Calculated properties

Crystal, System, Functional, Remark, Result
amorphous oxide with a metal composition of In:Ga:Zn = 2:1:1, "In atom (bonded to 5 O; 3.18 Å from the defect) at interstitial H (charge +1; as a hydroxyl; nearest metals Zn at 2.5 Å, In at 2.7 Å, In at 2.8 Å, In at 3.2 Å and In at 3.2 Å)", HSE06 on r2SCAN geometries, "such values missed their lab check, which had only other elements; a learned potential made the glass", ¹¹⁵In NQCC (C_Q) -110 MHz
non-crystalline In-Ga oxide of metal composition In:Ga = 3:1, "In atom (bonded to 5 O at 2.12 to 2.34 Å), pristine, quenched model 3", r2SCAN with semicore states, "such values missed their lab check, which had only other elements; a learned potential made the glass", ¹¹⁵In NQCC (C_Q) -199 MHz
amorphous In-Ga-Zn oxide (In:Ga:Zn = 4:1:1), "In atom (bonded to 5 O; 3.08 Å from the defect) at an O vacancy (charge +2; the missing O was bonded to 3 In and 1 Ga; nearest metals In at 2.2 Å, In at 2.3 Å, In at 2.4 Å, Ga at 2.4 Å and In at 3.1 Å)", LAK on r2SCAN geometries, "such values missed their lab check, which had only other elements; a learned potential made the glass; the sign means little, as η is near 1", ¹¹⁵In NQCC (C_Q) -114 MHz
amorphous oxide with a metal composition of In:Ga:Zn = 3:1:2, "In atom (bonded to 5 O; 3.53 Å from the defect) at an O vacancy holding one H (charge -1; as H on metal; the missing O was bonded to 2 In, 1 Ga and 1 Zn; nearest metals Ga at 1.9 Å, Zn at 1.9 Å, In at 2.1 Å, In at 2.3 Å and In at 3.7 Å)", r²SCAN, "such values missed their lab check, which had only other elements; a learned potential made the glass; metals trap two of the electrons, and in HSE06 such forms are almost never as stable as charge +1", ¹¹⁵In NQCC (C_Q) -267 MHz; EFG asymmetry parameter η 0.77